[rev-vdW-DF2] α-cristobalite SiO2(101) slab bearing 4.9 single silanols (≡Si-OH) per square nanometer of surface, band of the Si-O stretch of OH bonded to Si (mixed with the motion of the slab's own bonds; the higher in wavenumber of 2 such; one mode per cell) at the reacting site after the step Mg-O-H* + HfCl4 → Mg-O-HfCl3* + HCl (earlier: MgCp2 binds at O-H and loses Cp as CpH, then H2O replaces the grafted group's Cp with OH, releasing CpH), cell area 1.6 nm² (remark: the product may have lower forms): average bond length for the stretching mode = 1.628 angstrom